Simulation summary

Compound  System  Functional  Remark  Result
amorphous SiO2 with 4.1 OH per nm²  reaction O-H* + SiH3Cl → O-SiH2Cl* + H2, 1.45 nm² cell, gas at 10 Pa  transition-state theory on HSE06-D3(BJ)//r²SCAN+rVV10  r2SCAN+rVV10 missed its lab check on sticking probabilities; one patch of a glass that a learned potential made; the slab has a lower form; with estimated vibrations  log10 of the site-normalized net reaction rate in s⁻¹ at 150 °C, with competing channels neglected -7.5; log10 of the site-normalized net reaction rate in s⁻¹ at 250 °C, with competing channels neglected -5.9; log10 of the site-normalized net reaction rate in s⁻¹ at 350 °C, with competing channels neglected -4.9; log10 of the site-normalized net reaction rate in s⁻¹ at 450 °C, with competing channels neglected -4.1
amorphous Al$_2$O$_3$ with 7.2 OH nm⁻² after the reaction O-H* + WCl$_5$ → O-WCl$_4$* + HCl  reaction WCl4* + H2 → WHCl3* + HCl, 1.11 nm² cell, gas at 10 Pa  transition-state theory on optB88-vdW//r²SCAN+rVV10  not checked against measurements; one patch of a glass that a learned potential made; the precursor's own reaction is doubtful; the slab has a lower form  log10 of the site-normalized net reaction rate in s⁻¹ at 150 °C, with competing channels neglected -10.0; log10 of the site-normalized net reaction rate in s⁻¹ at 250 °C, with competing channels neglected -7.6; log10 of the site-normalized net reaction rate in s⁻¹ at 350 °C, with competing channels neglected -6.0; log10 of the site-normalized net reaction rate in s⁻¹ at 450 °C, with competing channels neglected -4.8
clean Ru(0001)  reaction RuO4 → RuO3* + O* at a full inhibitor layer of pyridine (bound by pyridine → pyridine*; 2.5 per nm²), 1.57 nm² cell, gas at 10 Pa  transition-state theory on rev-vdW-DF2//r²SCAN+rVV10  not checked against measurements; an unconfirmed saddle; its electronic state is in doubt; other bonds change too; with estimated vibrations  log10 of the site-normalized net reaction rate in s⁻¹ at 150 °C, with competing channels neglected 4.3; log10 of the site-normalized net reaction rate in s⁻¹ at 250 °C, with competing channels neglected 4.2; log10 of the site-normalized net reaction rate in s⁻¹ at 350 °C, with competing channels neglected 4.0
β-Si$_3$N$_4$(0001) surface with OH and NH densities of 6.0 and 6.0 nm⁻², respectively  reaction O-[C4H12NSi]* + MoO2Cl2 → O-MoOCl2(O[C4H12NSi])* at a full inhibitor layer of bis(dimethylamino)dimethylsilane (bound by SiMe2(NMe2)2 + H* → SiC4H12N* + C2H7N; 2.0 per nm²), 1.50 nm² cell, gas at 10 Pa  transition-state theory on HSE06-D3(BJ)//r²SCAN+rVV10  not checked against measurements; from a constrained structure, not a true saddle; the slab has a lower form; with estimated vibrations  log10 of the site-normalized net reaction rate in s⁻¹ at 250 °C, with competing channels neglected -20.4; log10 of the site-normalized net reaction rate in s⁻¹ at 400 °C, with competing channels neglected -16.2; log10 of the site-normalized net reaction rate in s⁻¹ at 550 °C, with competing channels neglected -13.5
OH-terminated amorphous HfO$_2$ (6.7 OH nm⁻²)  reaction C6H13S* + H* → HexSH at a full inhibitor layer of hexanethiol (bound by HexSH + OH* → C6H13S* + H2O; 4.2 per nm²), 1.19 nm² cell  transition-state theory on r²SCAN+rVV10  this method missed its lab check on layers' densities and losses; one patch of a glass that a learned potential made; the loss may only thin the layer  log10 of the site-normalized net reaction rate in s⁻¹ at 150 °C, with competing channels neglected 4.8; log10 of the site-normalized net reaction rate in s⁻¹ at 250 °C, with competing channels neglected 7.5; log10 of the site-normalized net reaction rate in s⁻¹ at 350 °C, with competing channels neglected 9.3; log10 of the site-normalized net reaction rate in s⁻¹ at 450 °C, with competing channels neglected 10.4
clean W(110)  reaction HfCl4 → HfCl3* + Cl* at a full inhibitor layer of benzaldehyde (bound by benzaldehyde → C7H5O* + ½ H2; 2.0 per nm²), 1.48 nm² cell, gas at 10 Pa  transition-state theory on rev-vdW-DF2//r²SCAN+rVV10  not checked against measurements; from a constrained structure, not a true saddle; the inhibitors move aside, over an unknown barrier; the product can fall back, so it assumes a further step that takes 1 s; with estimated vibrations  log10 of the site-normalized net reaction rate in s⁻¹ at 150 °C, with competing channels neglected 0.5; log10 of the site-normalized net reaction rate in s⁻¹ at 250 °C, with competing channels neglected -2.1; log10 of the site-normalized net reaction rate in s⁻¹ at 350 °C, with competing channels neglected -4.0
pristine (100) surface of TiN  reaction Mo(cht)(CO)3 → Mo(cht)(CO)2* + CO* (Mo(cht)(CO)3 = tricarbonyl(cycloheptatriene)molybdenum) at a full inhibitor layer of butylphosphonic acid (bound by BuPO3H2 → PC4H10O3* + ½ H2; 5.6 per nm²), 1.78 nm² cell, gas at 10 Pa  transition-state theory on optB88-vdW//r²SCAN+rVV10  not checked against measurements; a surface atom is drawn up, over an unknown barrier; from a constrained structure, not a true saddle; its electronic state is in doubt; the final products' energy is unknown; with estimated vibrations  log10 of the site-normalized net reaction rate in s⁻¹ at 150 °C, with competing channels neglected -105.0; log10 of the site-normalized net reaction rate in s⁻¹ at 250 °C, with competing channels neglected -85.5; log10 of the site-normalized net reaction rate in s⁻¹ at 350 °C, with competing channels neglected -72.3